First-principles data

compound; system; theory; remark; result
low-density a-InGaZnO4 model with ρ = 5.24 g·cm⁻³; O atom (bonded to 1 In, 1 Ga and 2 Zn at 1.88 to 2.16 Å), pristine structure from quench run 7; r2SCAN; "such values missed their lab check; a learned potential made the glass"; "NQCC C_Q for ¹⁷O 2.39 MHz; η (EFG) 0.70"
Ga2O3 in the amorphous state; "O atom (bonded to 3 Ga; 3.72 Å from the defect) at an O vacancy (charge 0; the missing O was bonded to 3 Ga; nearest metals Ga at 1.2 Å, Ga at 1.9 Å, Ga at 2.5 Å, Ga at 3.3 Å and Ga at 3.4 Å)"; r2SCAN; "such values missed their lab check; a learned potential made the glass; includes a lasting rearrangement of the glass"; "NQCC C_Q for ¹⁷O 3.26 MHz; η (EFG) 0.07"
amorphous mixed oxide of indium, gallium and zinc in the atomic proportions 4:1:1; "O atom (bonded to 2 In and 2 Zn; 3.56 Å from the defect) at interstitial H (charge +1; as a hydroxyl; nearest metals In at 2.6 Å, In at 2.6 Å, In at 2.7 Å, In at 3.2 Å and In at 3.5 Å)"; LAK on r²SCAN geometries; "such values missed their lab check; a learned potential made the glass; the structure isn't a minimum in HSE06"; NQCC C_Q for ¹⁷O -2.36 MHz
amorphous mixed oxide of indium, gallium and zinc in the atomic proportions 1:3:6; O atom (bonded to 1 In, 2 Ga and 1 Zn at 1.87 to 2.42 Å), pristine structure from quench run 4; r²SCAN with semicore states; "such values missed their lab check; a learned potential made the glass"; NQCC C_Q for ¹⁷O 2.47 MHz
amorphous In-Ga-Zn oxide (In:Ga:Zn = 5:1:3); "O atom (bonded to 2 In and 1 Ga; 2.68 Å from the defect) at an O vacancy holding two H (charge +2; as one H on metal and a hydroxyl; the missing O was bonded to 3 In and 1 Ga; nearest metals Ga at 1.8 Å, In at 2.3 Å, In at 2.3 Å, In at 2.3 Å and In at 3.5 Å)"; r2SCAN; "such values missed their lab check; a learned potential made the glass; the sign means little, as η is near 1"; "NQCC C_Q for ¹⁷O 4.33 MHz; η (EFG) 0.90"
amorphous mixed oxide of indium, gallium and zinc in the atomic proportions 10:1:1; "O atom (neighbours In at 2.03 Å (which has 6 O), In at 2.04 Å (6 O), In at 2.05 Å (6 O); 3.25 Å from the defect) at interstitial H (charge -1; as H on metal; nearest metals In at 1.8 Å, In at 2.1 Å, Ga at 2.9 Å, In at 3.6 Å and In at 3.7 Å)"; HSE06 on r²SCAN geometries; "such values missed their lab check; a learned potential made the glass; usually not the lowest form at this charge"; "NQCC C_Q for ¹⁷O 4.06 MHz; η (EFG) 0.72"
amorphous In-Ga-Zn oxide (In:Ga:Zn = 1:2:1); "O atom (bonded to 2 In, 1 Ga and 1 Zn; 3.05 Å from the defect) at interstitial H (charge +1; as a hydroxyl; nearest metals Ga at 2.4 Å, Zn at 2.7 Å, In at 2.7 Å, Ga at 2.8 Å and In at 3.0 Å)"; r2SCAN; "such values missed their lab check; a learned potential made the glass"; "NQCC C_Q for ¹⁷O 2.42 MHz; η (EFG) 0.30"
amorphous In-Ga-Zn oxide (In:Ga:Zn = 1:1:4); O atom (bonded to 1 Ga and 3 Zn at 1.86 to 2.36 Å), defect-free, quenched sample 4; r²SCAN with semicore states; "such values missed their lab check; a learned potential made the glass"; NQCC C_Q for ¹⁷O 2.63 MHz
amorphous indium gallium oxide with an atomic In:Ga ratio of 3:1; "O atom (bonded to 1 In and 2 Ga; 2.69 Å from the defect) at an O vacancy holding one H (charge +1; as H on metal; the missing O was bonded to 3 In and 1 Ga; nearest metals In at 2.0 Å, In at 2.2 Å, In at 2.3 Å, Ga at 2.9 Å and In at 3.7 Å)"; LAK on r²SCAN geometries; "such values missed their lab check; a learned potential made the glass"; NQCC C_Q for ¹⁷O 6.07 MHz
amorphous In-Ga-Zn oxide (In:Ga:Zn = 1:1:2); "O atom (bonded to 3 In and 1 Zn; 2.57 Å from the defect) at interstitial H (charge -1; as H on metal; nearest metals In at 1.8 Å, In at 1.9 Å, Zn at 2.2 Å, Zn at 2.9 Å and Zn at 3.2 Å)"; LAK on r²SCAN geometries; "such values missed their lab check; a learned potential made the glass; usually not the lowest form at this charge; includes a lasting rearrangement of the glass"; NQCC C_Q for ¹⁷O -1.75 MHz
amorphous In-Ga-Zn oxide (In:Ga:Zn = 5:1:6); O atom (bonded to 1 In, 1 Ga and 1 Zn at 1.81 to 2.19 Å), defect-free, quenched sample 1; r2SCAN; "such values missed their lab check; a learned potential made the glass"; "NQCC C_Q for ¹⁷O 4.95 MHz; η (EFG) 0.13"
amorphous mixed oxide of indium, gallium and zinc in the atomic proportions 3:1:2; O atom (bonded to 2 In and 2 Zn at 1.98 to 2.26 Å), pristine structure from quench run 7; r²SCAN with semicore states; "such values missed their lab check; a learned potential made the glass"; NQCC C_Q for ¹⁷O 2.21 MHz
amorphous In-Ga oxide (In:Ga = 1:2); "O atom (bonded to 3 Ga; to 1 In and 2 Ga without the defect; 2.89 Å from the defect) at an O vacancy (charge 0; the missing O was bonded to 1 In and 2 Ga; nearest metals Ga at 1.4 Å, Ga at 2.0 Å, In at 2.1 Å, Ga at 3.4 Å and Ga at 3.4 Å)"; HSE06 on r²SCAN geometries; "such values missed their lab check; a learned potential made the glass"; NQCC C_Q for ¹⁷O 6.63 MHz
amorphous In-Ga-Zn oxide (In:Ga:Zn = 4:2:3); "O atom (neighbours Ga at 1.82 Å (which has 4 O), Ga at 1.93 Å (5 O), In at 2.19 Å (5 O); 3.68 Å from the defect) at interstitial H (charge -1; as H on metal; nearest metals In at 1.8 Å, In at 2.1 Å, Zn at 2.5 Å, Ga at 2.5 Å and Zn at 3.2 Å)"; HSE06 on r²SCAN geometries; "such values missed their lab check; a learned potential made the glass; usually not the lowest form at this charge"; "NQCC C_Q for ¹⁷O 4.13 MHz; η (EFG) 0.69"
amorphous indium gallium oxide with an atomic In:Ga ratio of 2:1; O atom (bonded to 1 In and 3 Ga at 1.96 to 2.28 Å), pristine structure from quench run 1; HSE06 on r²SCAN geometries; "such values missed their lab check; a learned potential made the glass; the sign means little, as η is near 1"; NQCC C_Q for ¹⁷O -1.97 MHz
amorphous mixed oxide of indium, gallium and zinc in the atomic proportions 2:2:1; O atom (bonded to 2 Ga and 1 Zn at 1.80 to 1.99 Å), pristine structure from quench run 4; r²SCAN with semicore states; "such values missed their lab check; a learned potential made the glass"; NQCC C_Q for ¹⁷O 4.82 MHz
amorphous mixed oxide of indium, gallium and zinc in the atomic proportions 3:1:1; "O atom (bonded to 2 In and 1 Zn; 2.70 Å from the defect) at an O vacancy holding two H (charge 0; as two H on metals; the missing O was bonded to 3 In and 1 Ga; nearest metals Ga at 1.8 Å, In at 2.3 Å, In at 2.7 Å, In at 2.7 Å and In at 3.4 Å)"; LAK on r²SCAN geometries; "such values missed their lab check; a learned potential made the glass"; NQCC C_Q for ¹⁷O 5.67 MHz
amorphous indium zinc oxide with an atomic In:Zn ratio of 1:5; "O atom (bonded to 3 In and 1 Zn; 2.98 Å from the defect) at an O vacancy holding one H (charge +1; as H on metal; the missing O was bonded to 1 In and 3 Zn; nearest metals Zn at 1.9 Å, Zn at 2.0 Å, In at 2.4 Å, Zn at 2.8 Å and Zn at 3.1 Å)"; HSE06 on r²SCAN geometries; "such values missed their lab check; a learned potential made the glass"; NQCC C_Q for ¹⁷O 3.21 MHz
amorphous mixed oxide of indium, gallium and zinc in the atomic proportions 2:1:1; O atom (bonded to 1 In, 1 Ga and 1 Zn at 1.86 to 2.29 Å), pristine structure from quench run 7; r²SCAN with semicore states; "such values missed their lab check; a learned potential made the glass"; NQCC C_Q for ¹⁷O 4.87 MHz
amorphous In-Zn oxide (In:Zn = 1:3); O atom (bonded to 1 In and 3 Zn at 1.97 to 2.08 Å), defect-free, quenched sample 4; r²SCAN with semicore states; "such values missed their lab check; a learned potential made the glass"; NQCC C_Q for ¹⁷O -2.14 MHz
amorphous indium gallium oxide with an atomic In:Ga ratio of 1:1; O atom (bonded to 2 In and 2 Ga at 1.89 to 2.15 Å), pristine structure from quench run 2; r2SCAN; "such values missed their lab check; a learned potential made the glass"; "NQCC C_Q for ¹⁷O 1.43 MHz; η (EFG) 0.51"
In2O3 in the amorphous state; "O atom (bonded to 4 In; 3.35 Å from the defect) at interstitial H (charge +1; as a hydroxyl; nearest metals In at 2.6 Å, In at 2.6 Å, In at 2.6 Å, In at 3.1 Å and In at 3.5 Å)"; r2SCAN; "such values missed their lab check; a learned potential made the glass"; "NQCC C_Q for ¹⁷O 2.12 MHz; η (EFG) 0.75"
amorphous mixed oxide of indium, gallium and zinc in the atomic proportions 1:4:1; "O atom (bonded to 2 Ga and 1 Zn; 3.86 Å from the defect) at interstitial H (charge +1; as a hydroxyl; nearest metals In at 2.5 Å, In at 2.7 Å, Ga at 3.0 Å, In at 3.2 Å and In at 3.3 Å)"; r2SCAN; "such values missed their lab check; a learned potential made the glass"; "NQCC C_Q for ¹⁷O 5.14 MHz; η (EFG) 0.25"
amorphous indium zinc oxide with an atomic In:Zn ratio of 1:1; "O atom (bonded to 3 In and 1 Zn; 3.60 Å from the defect) at an O vacancy holding one H (charge -1; as H on metal; the missing O was bonded to 4 In; nearest metals In at 1.9 Å, In at 2.1 Å, In at 2.3 Å, In at 2.6 Å and Zn at 3.1 Å)"; r2SCAN; "such values missed their lab check; a learned potential made the glass; it may ionize in a larger cell; metals trap two of the electrons, and in HSE06 such forms are almost never as stable as charge +1"; "NQCC C_Q for ¹⁷O 2.45 MHz; η (EFG) 0.49"